Simulation summary

Q: What does GFN1-xTB (tight binding) give for TlGa3Al2As6 (space group P3m1)?
A: The bulk elastic modulus is 52 GPa.

Q: What does PBEsol give for Al$_2$AgO$_3$Cl (space group Cm, no. 8)?
A: The bulk elastic modulus is 71 GPa.

Q: What does PBEsol give for Cd$_7$S$_5$Se$_2$ (space group R3m, no. 160)?
A: The bulk elastic modulus is 58 GPa.

Task: estimate the SevenNet-0+D3(BJ) (machine-learned potential) result for TlAgRb$_2$I$_4$ (space group P2/m, no. 10).
Answer: bulk elastic modulus 12 GPa

Task: estimate the PET-OMAD-S (machine-learned potential) result for BaSe (space group P63/mmc).
Answer: bulk elastic modulus 37 GPa
In experiments on BaSe (Fm-3m), the bulk modulus is 43 GPa (high-pressure x-ray diffraction).

Q: What does SevenNet-0 (machine-learned potential) give for Ga$_2$Co$_2$Ge (space group P-3m1, no. 164)?
A: The bulk elastic modulus is 136 GPa.

Task: estimate the MACE-MPA-0 (machine-learned potential) result for ZnHgCdMgS$_4$ (space group Pm, no. 6).
Answer: bulk elastic modulus 55 GPa

Task: estimate the PBEsol result for GaLaCaSi (space group Amm2, no. 38).
Answer: bulk elastic modulus 57 GPa

Task: estimate the PBEsol result for BiTl (space group P4/mmm, no. 123).
Answer: bulk elastic modulus 44 GPa

Task: estimate the PBEsol result for AlCu$_2$Nb (space group P6$_3$/mmc, no. 194).
Answer: bulk elastic modulus 166 GPa

Q: What does PBEsol give for Zr2AuAl2 (space group P4/mbm)?
A: The bulk elastic modulus is 127 GPa.

Task: estimate the PET-OMAD-S (machine-learned potential) result for Ti$_2$W$_2$Si$_3$Ge (space group Pm, no. 6).
Answer: bulk elastic modulus 168 GPa